Computed values

| Compound | Space group | Case | Functional | Valence band maximum below the vacuum level [eV] |
|---|---|---|---|---|
| cubic double perovskite Ba2MgWO6(111) surface | - | half a plane of Mg termination above BaO3, from the bulk band edges | HSE06 | 4.87 |
| monoclinic H2 O4 P1 Tl1(100) surface | P21/c, No. 14 | half a plane of H termination above O, from the bulk band edges | r2SCAN | 7.35 |